Computed values

| crystal | space group | system | functional | remark | result |
|---|---|---|---|---|---|
| ZnN6 | P1 | Ge substituting for Zn, 1 in 4 | HSE12s | - | computed largest eigenvalue gap in the neighborhood of the Fermi level 4.158 eV; computed occupied-unoccupied gap 4.158 eV |
| Mn2ZrWO8 | Cmmm, orthorhombic | (100) slab, 9.7 Å slab | GAM | not the ground state | computed Eg 0.0 eV |
| CaPt2GeSi | P4/nmm, tetragonal | (100) slab, 8.5 Å slab | DFT (r2SCAN) | - | E_vac − EF 4.2 eV |
| AgGeSeS2 | C2/m, monoclinic | nanosheet, thickness of 2 layers | r2SCAN+D3(BJ) | - | cleavage energy Ecl 0.3 J/m^2 |
| CsZnInP2 | C2/m | (100) surface, 13.3 Å film | PET-OMat-S (machine-learned potential) | - | E_surf 0.4 J/m^2 |
| Cs5AuO2Se | P4/mmm, tetragonal | neutral Se on the Au site, simulation box of 36 atoms | DFT (PBEsol) | - | total spin moment per cell 1 μ_B; highest spin magnetic moment among all atomic sites 0.174 μ_B |
| L12 TaCo3 | - | Al replacing Ta, 1/8 substitution | mBEEF | - | near-Fermi-level density of states (DOS, window half-width ≈ 0.4 eV) 0.725 states/eV per atom |
| Ba3SiO | Imma | P substituting for O, 1 in 6 | MACE-MPA-0 (machine-learned potential) | - | energy of substitution 3.9 eV |
| InBr | Cmcm, orthorhombic | Zn replacing In, 1/12 substitution | PBEsol+D3 | doubtful | total spin moment per cell 0.315 μ_B; highest spin magnetic moment among all atomic sites 0.080 μ_B |
| V3InO6 | R3, rhombohedral | - | MACE-MPA-0 (machine-learned potential) | - | modulus of rigidity (Hill average) 57.74 GPa; Young's modulus E in the Hill approximation 157.0 GPa; highest zone-center phonon frequency of the computed cell 661.1 1/cm; excess enthalpy over a mechanical mixture of R-3c In2O3 and R-3c V2O3 15.88 meV per atom; Poisson's ratio (Voigt–Reuss–Hill average) 0.360; polycrystalline P-wave velocity 6.995 km/s |
| GaAlB2As4 | Amm2 | Hg substituting for Ga, 1 in 4 | WC | doubtful | total spin moment per cell 0.017 μ_B; highest spin magnetic moment among all atomic sites 0.002 μ_B |
| SrMgZn | P4/nmm, tetragonal | (101) slab, 7.9 Å slab | DFT (r2SCAN) | - | near-Fermi-level density of states (DOS, window half-width ≈ 0.2 eV) 0.737 states/eV per atom |